crystal & space group & case & functional & remark & result \\
\hline
hydroxylated (001) surface of anatase TiO₂, bearing 4.7 terminal OH groups per square nanometre & - & reaction OH* + CF3COOH → O2CCF3* + H2O (surface group's replacement), 1.28 nm² cell & r2SCAN+rVV10 & not checked against measurements; a higher saddle may lie on the way; the saddle covers only a later part of the step; the saddle covers only part of the step & reverse reaction barrier relative to the adsorbed product state 0.03 eV \\
reaction Ni(dmap)2* + H* → Ni(dmap)* + Hdmap* on Ni/Si-terminated NiSi(010) (axes b < a < c) & - & Hdmap: 1-dimethylamino-2-propanol, dmap: 1-dimethylamino-2-propoxide & rev-vdW-DF2 & this method puts whole depositions too far uphill & reaction energy at infinite separation of the adsorbed species -0.87 eV \\
reconstructed C54 TiSi₂(001) slab with 0.6 Br per nm² adsorbed & - & removal of one surface atom as Ti(g), 1.57 nm² cell & RPBE//r2SCAN+rVV10 & not checked against measurements; a rebuilt layer, which a real surface needn't reach; an upper bound & removal energy of the most easily removed site found, with surface species providing any ligands 6.45 eV \\
α-cristobalite SiO2(101) with 4.9 single silanols per nm² & - & band of the bend of OH bonded to Si (mixed with the Si-O stretch of OH bonded to Si; motion of the slab's own bonds; 6 modes per cell) at the reacting site after the step O-SiMe3* + WF6 → O-WF5* + SiMe3F (earlier: SiMe3(NMe2) binds at O-H and loses NMe2 as HNMe2), 1.6 nm² cell & rev-vdW-DF2 & not checked against measurements; the product may have lower forms & I_IR per cell (E ⊥ surface) 330 km/mol \\
cubic SiC (3C, F-43m) with 3.12% of the silicon atoms replaced by lead (1.5×10²¹ cm⁻³) & - & periodic array of neutral dopants, at the undoped r2SCAN lattice & r²SCAN & not checked against measurements & mean stress-free linear lattice strain 0.637 %; lattice strain Δa/a_0 normalised by the number of dopant atoms per unit volume 4.21 Å3; computed energy gap change attributable purely to doping-induced lattice strain 0.012 eV \\
unsupported (110) nanosheet of 4 cation layers taken from the Pbcn polymorph of SnO₂ (isostructural with α-PbO₂) & - & indexed on a 4.7 × 5.7 × 5.2 Å cell, with 2 HF taken up on each face per 39 Å² cell & one-shot HSE06 on r2SCAN+rVV10 orbitals and geometries & this method missed its lab check; sensitive to the arrangement of H; the k-mesh can miss a band edge & ionization energy from the bulk VBM averaged over both surfaces 9.78 eV \\
m-HfO₂(1̄11), bare before treatment, with S on O sites at 5.3 nm⁻² & - & recoil ejection of HfS from the surface, kick along the outward normal to the group HfS as a whole with ligands that it shared with its neighbours, which has 3 Hf-O, 2 Hf-S and 1 S-Hf bonds to the surface and whose Hf lies 1.44 Å below the highest atom, 1.31 nm² cell at 0 K & r²SCAN & - & mean Hf-O bond length between it and the substrate before the kick 2.11 Å; mean Hf-S bond length between it and the substrate before the kick 2.56 Å; interatomic distance in the S–Hf bond to the surface before momentum transfer 2.47 Å; d_Hf–S (intragroup, before kick) 2.39 Å; Q_Bader(group) before recoil 1.33 e; q_Bader of the kicked Hf (before the kick) 2.37 e \\
t-phase Hf₀.₅Zr₀.₅O₂ (space group P42/nmc) with 6.25 cation% Mg and 12.5 cation% Nb & - & stress-free, one quasi-random Hf13Zr13Nb4Mg2O64 cell & LDA & not checked against measurements; the tetragonal cell is distorted, and is tetragonal only on average & minimum pseudocubic lattice parameter 5.004 Å; intermediate-length cell edge in the pseudocubic setting 5.006 Å; longest pseudocubic axis 5.122 Å \\
AlH₂(CH₃) adsorbed on the Al/Ru termination of RuAl(110) & - & - & detailed balance with unit sticking on r2SCAN+rVV10//rev-vdW-DF2 & the same calculation in rev-vdW-DF2 missed its lab check on binding energies; a bond is so stretched that an adsorbate may be little more than its pieces; the slab's lower magnetic state isn't used & log10 of the rate constant for desorption in s⁻¹ at 200 °C -30.1; log10 of the rate constant for desorption in s⁻¹ at 300 °C -22.0; log10 of the rate constant for desorption in s⁻¹ at 400 °C -16.4 \\
ordered Hf₀.₅Zr₀.₅O₂ & Pc, No. 7 & C-for-O substitution neighboring an Al-for-Hf substitution (C(O)–Al(Hf)), polar orthorhombic phase, Hf and Zr in alternate (001) planes, charge 0, spin 1/2, on the O site with 2 Hf and 1 Zr at a mean 2.11 Å, about C1 symmetry, nucleus: Zr with 7 O at 2.03 to 2.78 Å and 1 C at 2.31 Å, 2.31 Å from the atom with the most spin & HSE06 & the isotropic part is numerically unsure by about 3 MHz; the isotropic part lacks core polarization & a_iso(⁹¹Zr) 13.7 MHz \\
oxygen vacancy in amorphous In–W–O (In:W = 5:1) & - & mean over sites & HISS + transition-state theory with r2SCAN prefactors & a learned potential made the glass; not checked against measurements; only 12 of 24 sites gave a value; in r2SCAN it would probably ionise first at most sites; a larger cell would probably lower r2SCAN's barrier at some sites & log10 of the vacancy hop rate (s⁻¹), lowest-barrier hop, charge state 0, 100 °C -8.8; log10 of the vacancy hop rate (s⁻¹), lowest-barrier hop, charge state 0, 250 °C -2.3; log10 of the vacancy hop rate (s⁻¹), lowest-barrier hop, charge state 0, 400 °C 1.3 \\
corundum (aluminum(III) oxide) & - & Ge-for-Al substitution neighboring a F-for-O substitution (Ge(Al)–F(O)), in its lowest form at each charge & HSE06 & the pair may not be bound; not checked against measurements & E_f(strained) − E_f(unstrained) for q = +2 at E_F = E_VBM, hydrostatic ΔV/V_0 = -1.5% 112 meV; E_f(strained) − E_f(unstrained) for q = +2 at E_F = E_VBM, hydrostatic ΔV/V_0 = +1.5% -111 meV; formation energy at -2% (001) biaxial strain relative to the unstrained crystal, charge state +2, Fermi level at the valence band maximum 343 meV; formation energy at +2% (001) biaxial strain relative to the unstrained crystal, charge state +2, Fermi level at the valence band maximum 81 meV; formation enthalpy change of the defect in charge state +2 with uniaxial loading along [100] to -1% strain, preferred orientation, Fermi energy at the valence-band edge 40 meV; formation enthalpy change of the defect in charge state +2 with uniaxial loading along [100] to +1% strain, preferred orientation, Fermi energy at the valence-band edge -19 meV \\